DFT results

We ran rev-vdW-DF2 on CH3CHCH2_ads on molybdenum (110) and found that its shortest bond from adsorbate C to surface Mo is 2.19 Å, its shortest bond from adsorbate H to surface Mo is 2.03 Å, its longest C-H bond length within the adsorbate is 1.16 Å and its longest C-C bond length within the adsorbate is 1.52 Å.